Computed values

## Ba2CdSb2 (Cmc21), neutral Ba interstitial, 30-atom cell, from the pure elements
PET-OMat-S (machine-learned potential) results
formation energy: 0.64 eV

## B4 magnesium selenide, C incorporated on the Se sublattice (C_Se), 1 in 24
DFT (LDA) results
remark: doubtful: the run may have ended in a false, metastable or unconverged electronic or spin state
calculated gap between filled and empty levels: 0.000 eV

## rhombohedral WB2 (tungsten diboride) (R-3m), (11-20) facet, 7.5 Å film
PET-OMat-S (machine-learned potential) results
surface energy: 2.99 J/m²

## Ti2Br4ICl (Pm)
r²SCAN+D3(BJ) results
formation energy: -1.61 eV per atom

## monoclinic HfVO4 (010) surface (P2_1/c), 7.7 Å film
DFT-PBEsol results
remark: doubtful
surface energy: 0.76 J/m²

## VPtSe3Te, I incorporated on the Se sublattice (I_Se) (site 3 of 3) in a sheet, 16.7% I
SCAN+rVV10 results
work function: 4.87 eV

## orthorhombic KInSe (110) surface (Cmcm), 11.8 Å film
WC results
remark: doubtful: it includes the strain energy of another functional's geometry
surface energy: 0.48 J/m²

## orthorhombic Hg3SeTe2 (010) surface (Imm2), 20.3 Å film
PET-OMAD-S (machine-learned potential) results
surface energy: 0.14 J/m²